Calculated properties

GGA-PBEsol predicts that the point defect Y_Zr in HZO [Cmmm, orthorhombic] (1 in 4) has a lattice parameter along the a axis of 6.869 Å, a b of 6.915 Å, a unit-cell edge length c of 3.247 Å, a mean dopant-site bond length (CN = 6) of 2.220 Å and a lattice volume change on a per-atom basis of 2.540 %.